First-principles data

crystal  space group  case  theory  remark  result
monoclinic HfO2  P21/c  La on Hf's site next to Zr on Hf's site, charge +2, spin 3/2, about C1 symmetry, nucleus: O with 1 Zr at 2.10 Å, 2 Hf at 2.10 to 2.24 Å and 1 O at 2.31 Å, 8.02 Å from the atom with the most spin  hybrid DFT (HSE06)  -  site-projected net spin of p character (PAW sphere) 0.363 electrons
amorphous SiBCN containing 8 atomic percent hydrogen (modeled as Si28B24N54C8H10)  -  reaction B-N + CH3OH → B-OCH3 + H-N of one molecule with one B-N bond, at one 1.46 Å bond picked for a low transition state, with the attacked B bonded to 2 N and 1 C, and the leaving N to 1 B and 2 Si at angles of 109° and 114° to the bond, at the transition state  r2SCAN+rVV10  the glass is a bond-switching model; the attacked bond doesn't fully break  partial charge of the attacked boron from Bader analysis 2.15 e; net Bader charge on the departing N -2.20 e; Bader charge q of the O from the incoming molecule -1.28 e; transferred-H Bader charge 0.57 e
C(100)-(2×1):H diamond, one H per dimer atom, loaded with 4.0 adsorbed HCl per nm²  -  lateral cell area of 1.01 nm²  r2SCAN+rVV10  a rebuilt layer, which a real surface needn't reach  mean net atomic charge (Bader) of added Cl with 1 H neighbours -0.36 e; mean bonded Cl-H interatomic distance, added Cl attached to 1 H 1.305 Å
LuSi (lutetium monosilicide)  Cmcm, no. 63  substitutional Cl (Cl_Lu) in the off-centre configuration  LAK + defect scattering theory  not checked against measurements; another form may be the real one  average residual resistivity per at.% over crystal directions, dilute limit 70.8 μΩ cm per at.%
a-Si3N4 with coverages of 4.3 nm⁻² for F and 4.3 nm⁻² for NH  -  etch step (*N)3SiF + H(g) → (*N)2SiHF + *N• (H• breaking the Si-N back bond, from the Si side), Si centre, initial bonds to F/N/N/N of 1.58/1.73/1.77/1.80 Å, 1.80 Å bond ruptured, surface supercell of 1.16 nm²  r2SCAN+rVV10  not checked against measurements; one patch of a glass that a learned potential made; one site of one small amorphous model; the surface is metastable, as it has a lower form  adsorption energy E_ads before reaction (negative = exothermic) -0.17 eV
bare β-Ga2O3(010)  -  As atom (in AsH2; bonded to 2 H, and to 2 Ga of the surface) of reacted AsH3 (split into AsH2 (on Ga) and H (on O)), coverage 0.73 per nm²  r2SCAN ΔSCF on r2SCAN+rVV10 geometries  not checked against measurements; the surface is metastable, as it has a lower form; other products may be lower  XPS chemical shift of As 3d5/2 vs. As bonded to 3 H in AsH3(g) -0.63 eV; initial-state contribution to the arsenic 3d5/2 chemical shift from arsenic with 3 bonded hydrogen neighbours in AsH3 vapour 1.56 eV; screening term in ΔE_B(As 3d5/2) relative to As bound to 3 H in AsH3(g) -2.19 eV
NbSi2  P6222  dissolved Sc, rich limits set by the pure elements or spontaneous vacancies, ignoring other compounds  optB86b-vdW on r2SCAN geometries  the same calculation in r2SCAN missed its lab check; this route is in doubt  equilibrium activation energy Q for diffusion via Nb vacancies in the Nb-rich limit, measured from its lowest-energy site 8.38 eV; equilibrium E_a for Nb-vacancy-assisted diffusion from the ground-state site, Si-rich 6.78 eV
adsorption of CF2 on fluorinated wurtzite ZnO(0001) carrying 5.6 bridging F per square nanometre  -  not dissociated, surface concentration 0.92E14 cm-2  rev-vdW-DF2//r2SCAN+rVV10  not checked against measurements; the slab has an unscreened polarization field; a bond of the surface opens  adsorption energy, defined as E(adsorbate/surface) − E(surface) − E(free adsorbate) -1.82 eV